We ran DFT-PBEsol on the (100) face of uranium osmium boride UOs3B (space group No. 221) and found that its work function φ is 4.03 eV.
We ran DFT-r2SCAN on the (100) face of ruthenium oxide Ru2O5 (space group No. 15) and found that its work function φ is 6.72 eV.
We ran r2SCAN+rVV10 on the (10-17) surface of La2SnS (space group R-3m) and found that its work function φ is 3.48 eV.
We ran DFT-r2SCAN on the (201) surface of Li2Pt5Al (space group Pbam) and found that its work function φ is 4.75 eV.
When the (105) face of SmGdCrNiSi4 (space group No. 59) is calculated with DFT-r2SCAN, the work function φ is 3.98 eV.
We ran DFT-r2SCAN on the (121) face of vanadium iron boride VFe2B4 (space group No. 71) and found that its work function φ is 4.81 eV.
When the (10-13) face of Ni-Ga compound NiGa (space group No. 191) (no spin) is calculated with DFT-r2SCAN, the work function φ is 4.55 eV.
When the (001) face of Hf-Pt-Cu compound HfPtCu (space group No. 62) is calculated with DFT-r2SCAN, the work function φ is 4.83 eV.
We ran DFT-PBEsol on the (101) face of ditungsten boride (W2B) (space group No. 140) and found that its work function φ is 4.47 eV.
When the (11-20) surface of Mn3SiB (space group P-6m2) is calculated with DFT-r2SCAN, the work function φ is 4.30 eV.
We ran DFT-r2SCAN on the (01-12) face of silver tin fluoride Ag6SnF12 (space group No. 148) and found that its work function φ is 6.47 eV.
We ran DFT-r2SCAN on the (111) face of Mn-Fe-Ru compound MnFe2Ru (space group No. 123) and found that its work function φ is 4.71 eV.